Computed values

ordered BaZr₀.₅Ti₀.₅O₃ (P4mm) by r2SCAN, of the electrons alone, at long wavelengths -> index of refraction 2.198, Δn 0.078
cesium hexafluorotantalate (R-3) by r2SCAN, of the electrons alone, at long wavelengths -> index of refraction 1.462, Δn 0.019
BiTaO4 (C2221) by r2SCAN, of the electrons alone, at long wavelengths -> index of refraction 1.951, Δn 0.071
KScTe₂ (R-3m) by PBEsol, of the electrons alone, at long wavelengths -> index of refraction 2.922, Δn 0.761
RbF₃ (R-3m) by r2SCAN, of the electrons alone, at long wavelengths -> index of refraction 1.608, Δn 0.623
SrLa₄Ti₄O₁₅ (P-3c1) by r2SCAN, of the electrons alone, at long wavelengths -> index of refraction 2.349, Δn 0.117
CsLuGeO₄ (Pna2₁) by r2SCAN, of the electrons alone, at long wavelengths -> index of refraction 1.651, Δn 0.016
In3IBr2 (Cmcm) by r2SCAN, of the electrons alone -> index of refraction 2.818, Δn 0.326
rock-salt barium oxide by r2SCAN, of the electrons alone, at long wavelengths -> index of refraction 1.970, Δn 0.000; vs expt.: refractive index 1.98 (at 589 nm, made by fusion)
rubidium metaborate (Fd-3m) by PBEsol, of the electrons alone -> index of refraction 1.849, Δn 0.000
AgInGeSe₄ (I-4) by r2SCAN, of the electrons alone, at long wavelengths -> index of refraction 2.636, Δn 0.031
pyrite platinum pernitride by r2SCAN, of the electrons alone -> index of refraction 4.229, Δn 0.000
RbLuZnF₆ (F-43m) by r2SCAN, of the electrons alone, at long wavelengths -> index of refraction 1.468, Δn 0.000
Be₃TaBO₇ (R3m) by r2SCAN, of the electrons alone, at long wavelengths -> index of refraction 1.868, Δn 0.059
Sr₂ScSbO₆ (P2₁/c) by r2SCAN, of the electrons alone, at long wavelengths -> index of refraction 1.975, Δn 0.008
SrLaScO₄ (Cmcm) by r2SCAN, of the electrons alone, at long wavelengths -> index of refraction 2.123, Δn 0.170